First-principles data

Task: estimate the r2SCAN+rVV10 result for cubic VTl3Se4(100) surface (I-43m) (terminated by 2 Se over Tl3V, from the bulk band edges).
Answer: valence band maximum below the vacuum level 6.2 eV